Simulation summary

Compound, Symmetry, Method, Remark, Enthalpy of formation [eV per atom]
Ti3Ga2N, P4132, LDA, doubtful: it includes the strain energy of another functional's geometry, -1.1